Formula; System; Functional; Harmonic frequency of the highest-energy normal mode [cm⁻¹]
aqueous [TiOCl2(OH)(H2O)2]⁻; distorted octahedral, singlet; B3LYP-D4/C-PCM with no outer waters; 3839
[Ru(C6H5N3)(H2O)5]²⁺(aq); "octahedral, singlet, ligand bound by 1 ring N, protonated at ring N; ligand, in any protonation state: benzotriazole"; B3LYP-D4/C-PCM with no outer waters; 3808
[WO2F3(H2O)]⁻ in aqueous solution; distorted octahedral, singlet; B3LYP-D4/C-PCM with no outer waters; 3828
aqueous [Al(C5H7O2)2(H2O)2]⁺; "octahedral, singlet, ligand bound by 4 carbonyl O; ligand, in any protonation state: acetylacetonate"; B3LYP-D4/C-PCM with no outer waters; 3811
[Ru(HO2)(H2O)5]²⁺(aq); "octahedral, doublet, ligand bound by 1 O, protonated at O; ligand, in any protonation state: peroxide"; B3LYP-D4/C-PCM with no outer waters; 3799
singly charged C7H6NO4 cation in the aqueous phase; "singlet, protonated at carboxyl O ×2 and ring N; ligand, in any protonation state: dipicolinate"; B3LYP-D4/C-PCM with no outer waters; 3685
[GeF2(OH)2(H2O)2](aq); octahedral, singlet; B3LYP-D4/C-PCM with no outer waters; 3799
[Pt(C3H4N2)(H2O)3]²⁺(aq); "square planar, singlet, ligand bound by 1 ring N, protonated at ring N; ligand, in any protonation state: imidazole"; B3LYP-D4/C-PCM with no outer waters; 3770
aqueous [Ti(C3H6NO3)(OH)3(H2O)]; "distorted octahedral, singlet, ligand bound by 1 amine N and 1 carboxyl O, protonated at alcohol O; ligand, in any protonation state: L-serinate"; B3LYP-D4/C-PCM with no outer waters; 3816
[Al(C2O4)3]³⁻ anion in water; "octahedral, singlet, ligand bound by 6 carboxyl O; ligand, in any protonation state: oxalate"; B3LYP-D4/C-PCM with no outer waters; 1732
[La(OH)4(H2O)]⁻ in aqueous solution; distorted trigonal bipyramidal, singlet; B3LYP-D4/C-PCM with no outer waters; 3844
aqueous species Ga(C6H5N3)(H2O)5³⁺; "octahedral, singlet, ligand bound by 1 ring N, protonated at ring N; ligand, in any protonation state: benzotriazole"; B3LYP-D4/C-PCM with no outer waters; 3788
[MoO2F2(OH)2]³⁻ anion in water; distorted octahedral, doublet; B3LYP-D4/C-PCM with no outer waters; 3801
[TiF(OH)3(H2O)2](aq); distorted octahedral, singlet; B3LYP-D4/C-PCM with no outer waters; 3837
aqueous species Zn(CHN4)(H2O)5⁺; "octahedral, singlet, ligand bound by 1 ring N; ligand, in any protonation state: tetrazolate"; B3LYP-D4/C-PCM with no outer waters; 3829
[Ta(C3H2O4)(C3H3O4)(OH)2(H2O)](aq); "distorted octahedral, singlet, ligand bound by 3 carboxyl O, protonated at carboxyl O; ligand, in any protonation state: malonate"; B3LYP-D4/C-PCM with no outer waters; 3830